Calculated properties

| Crystal | Space group | System | Functional | Remark | Result |
|---|---|---|---|---|---|
| Pd3P/InGaP2(001) interface | - | - | r2SCAN | - | interface energy 0.57 J/m² |
| brookite TiO2 | Pbca | Si on Ti's site, in the growth that favours it most | r2SCAN with HSE06 band edges | - | energy of defect formation with the Fermi level at the gap centre 1.15 eV |
| CrCo | Pm-3m | - | r2SCAN | metallic, and in good metals electrons carry most of the heat | K/G 1.75; longitudinal elastic wave velocity (vl) 7.12 km s⁻¹; transverse speed of sound 4.06 km s⁻¹; mean acoustic wave velocity 4.51 km s⁻¹; Debye temperature 597 K; minimum lattice thermal conductivity 1.7 W/m·K |
| CsBi2CuS4 | Cmc21 | - | r2SCAN+rVV10 | - | bulk modulus (K) 26.7 GPa |
| NbN/4H-SiC(0001) interface | - | - | r2SCAN | - | interface energy 0.31 J/m² |
| BaSr2Zn2Ge2 | R-3m | - | r2SCAN+rVV10 | - | Sr NQCC (absolute value) 7.16 MHz; max. NQR freq. (Sr) 1.19 MHz; main component Vzz of the EFG tensor at Zn 9.40 ×10²¹ V/m²; Zn-site field-gradient asymmetry parameter 0.00; Zn NQCC (absolute value) 27.7 MHz; max. NQR freq. (Zn) 8.32 MHz |
| γ-GaSe | - | - | r2SCAN + SOC | - | intrinsic electrical conductivity divided by the relaxation time at 600 K 5.3e-06 ×10¹⁸ per Ω m s |
| MnRuSi2 | Pmma | - | r2SCAN + SOC | - | orbital magnetic moment of manganese with spins along the a axis 0.017 Bohr magnetons; Mn orbital moment for magnetization along the c axis 0.019 Bohr magnetons |
| TiV5Ru6 | Immm | - | r2SCAN | - | magnon stiffness 1310 meV Å²; micromagnetic exchange stiffness 12 pJ/m |
| Ag2CdSnSeS3 | Cm | - | r2SCAN+rVV10 and r2SCAN | - | m_pol (holes) 0.64 mₑ |
| Ba3Ge2N2 | P21/m | electron carriers | HSE06 + SOC | - | S (600 K, doping 1e+21 cm⁻³) -6 μV K⁻¹ |
| Mo2MnFe3 | P63/mmc | - | r2SCAN + SOC | - | Mn orbital moment for magnetization along the c axis 0.006 Bohr magnetons; Fe orbital moment for magnetization along the c axis 0.051 Bohr magnetons; orbital magnetic moment of manganese with spins along the a axis 0.005 Bohr magnetons |
| MgPdTeO6 | P-31c | - | r2SCAN + SOC | - | intrinsic thermopower at 900 K 317 μV K⁻¹ |
| Ba2Sr3Bi3 | P63/mcm | - | r2SCAN+rVV10 | - | number of interstitial electrons per formula unit 0.23 |
| HfTiMn2Ir2Al2 | P-4m2 | 193Ir Mössbauer resonance | r2SCAN | - | quadrupole splitting ΔEQ of Ir 0.39 mm/s; main component Vzz of the EFG tensor at Ir 2.20 ×10²¹ V/m²; Ir-site field-gradient asymmetry parameter 0.99 |
| Hf5ZrCo6 | Immm | - | r2SCAN + SOC | - | m_orb(Zr) for M ∥ b -0.027 Bohr magnetons; Zr orbital moment for magnetization along the c axis -0.026 Bohr magnetons |
| K2NiF4-type Sr2SnO4 | I4/mmm | Al_Sn defect, at the chemical potential limit most favorable to the defect | r2SCAN with HSE06 band edges | further charges may be stable | energy of defect formation with the Fermi level at the gap centre 0.06 eV |
| GaVO4 | C2/m | Ga_V defect | r2SCAN with HSE06 band edges | further charges may be stable | classical energy barrier to non-radiative electron capture by the defect in charge state -1 0.18 eV |
| Cu3MnS4 | I-42m | - | r2SCAN + SOC | - | magnetic anisotropy energy density 0.030 MJ/m³; MAE 0.027 meV per magnetic atom |
| EuCO3 | Pnma | temperature: 300 K | r2SCAN | - | specific-heat-weighted anharmonic phonon linewidth in percent of frequency 2.8 |
| Sr2BeUS5 | Cmc21 | - | r2SCAN shifted to the HSE06 gap | - | direct optical absorption coefficient α at λ = 589 nm 0.53 per μm; limiting efficiency of a 0.5-micrometre-thick solar cell based on the direct absorption spectrum 19.2 % |
| YWC2 | Pnma | - | HSE06 + SOC | - | undoped thermopower S at 300 K with relaxation time inversely proportional to the DOS 10 μV K⁻¹; undoped thermopower S at 600 K with relaxation time inversely proportional to the DOS 17 μV K⁻¹; undoped thermopower S at 900 K with relaxation time inversely proportional to the DOS 18 μV K⁻¹ |
| Ni2Sc2O7 | Fd-3m | hole transport | HSE06 + SOC | - | S (600 K, doping 1e+18 cm⁻³) 787 μV K⁻¹; S (600 K, doping 1e+19 cm⁻³) 589 μV K⁻¹; S (600 K, doping 1e+20 cm⁻³) 391 μV K⁻¹; S (600 K, doping 1e+21 cm⁻³) 200 μV K⁻¹ |
| Zr2Fe5B4 | Fmmm | - | r2SCAN + SOC | - | magnetic anisotropy energy density 0.79 MJ/m³; MAE 0.12 meV per magnetic atom; μ₀H_a 4.9 T; magnetic hardness parameter κ 2.46; theoretical (BH)_max 33 kJ/m³ |